Simulation summary

K2TlCuF6 [Fm-3m] by r2SCAN → average volume per atom 16.2 Å³/atom
O3-NaCoO2 [R-3m] by HSE06 → computed bandgap 4.09 eV
NaRh<sub>2</sub>P<sub>4</sub>O<sub>14</sub> [P-1] by r2SCAN → enthalpy of formation -1.97 eV atom⁻¹
NiMnSi [P2<sub>1</sub>/m] by r2SCAN → first-neighbor distance r(Ni–Si) 2.25 Å, first-neighbor distance r(Mn–Si) 2.45 Å
GaCo<sub>2</sub>Sc [P4/mmm] by r2SCAN → average volume of scandium atoms by Bader partitioning 9.7 Å3, average volume of cobalt atoms by Bader partitioning 14.6 Å3, average volume of gallium atoms by Bader partitioning 14.9 Å3
Sn<sub>4</sub>Au<sub>3</sub>AgSr<sub>2</sub> [P-4m2] by r2SCAN → average volume of strontium atoms by Bader partitioning 20.5 Å3, average volume of silver atoms by Bader partitioning 23.0 Å3, average volume of gold atoms by Bader partitioning 28.9 Å3, average volume of tin atoms by Bader partitioning 25.2 Å3
CaAu6Al [P4/mmm] by r2SCAN → average volume per atom 20.1 Å³/atom
Cu<sub>2</sub>BaP<sub>4</sub> [Fddd] by r2SCAN → N(E<sub>F</sub>) 0.11 per eV per atom
Y2MoO4(SeO3)2 [P-1] by r2SCAN → 2p-projected electron count per O site in the occupied bands 4.8, VBM-referenced center of mass of the occupied O 2p partial DOS -2.75 eV
VInCu<sub>2</sub>S<sub>4</sub> [Ama2] by r²SCAN shifted to the HSE06 gap → refractive index n<sub>a</sub> at 589 nm 3.31, refractive index along the b axis at 589 nm 3.33, refractive index at 589 nm for light polarized along c 3.30
Nb<sub>14</sub>Ba<sub>4</sub>O<sub>23</sub> [Cmmm] by r2SCAN → mean net atomic charge of Ba from Bader analysis 1.61 e, mean net atomic charge of Nb from Bader analysis 1.69 e, mean net atomic charge of O from Bader analysis -1.31 e
PaPb<sub>2</sub>K<sub>3</sub>S<sub>6</sub> [C2/m] by r²SCAN+rVV10 → computed minimum vertical gap between the valence and conduction bands 1.86 eV, computed E<sub>g</sub>^SOC 1.68 eV
palladium(II) nitrate (Pd(NO<sub>3</sub>)<sub>2</sub>) [P2<sub>1</sub>/c] by r²SCAN+rVV10 → average volume of palladium atoms by Bader partitioning 16.5 Å3, average volume of nitrogen atoms by Bader partitioning 5.5 Å3, average volume of oxygen atoms by Bader partitioning 12.8 Å3
VNb<sub>3</sub>Te<sub>6</sub> [P6<sub>3</sub>22] by r²SCAN+rVV10 → partial DOS of Nb 4d states at E<sub>F</sub> per eV and Nb atom 0.17, partial DOS of V 3d states at E<sub>F</sub> per eV and V atom 0.40, partial DOS of Te 5s states at E<sub>F</sub> per eV and Te atom 0.006, partial DOS of Te 5p states at E<sub>F</sub> per eV and Te atom 0.044
TiAg<sub>2</sub>SiO<sub>5</sub> [P4/nmm] by r2SCAN → mean net atomic charge of Ag from Bader analysis 0.69 e, mean net atomic charge of Ti from Bader analysis 2.28 e, mean net atomic charge of Si from Bader analysis 3.32 e, mean net atomic charge of O from Bader analysis -1.40 e
C<sub>8</sub>H<sub>8</sub>Br<sub>2</sub>CoN<sub>4</sub> [I4<sub>1</sub>22] by r²SCAN+rVV10 shifted to the HSE06 gap → absorption threshold for vertical transitions at α = 1 μm⁻¹ 3.73 eV, computed excess of the optical onset over the energy gap 0.13 eV, absorption threshold for vertical transitions at α = 10 μm⁻¹ 4.64 eV, α<sub>direct</sub> at λ = 589 nm 0.00 per μm, ideal PCE at 0.5 μm absorber thickness (direct transitions only) 0.3 %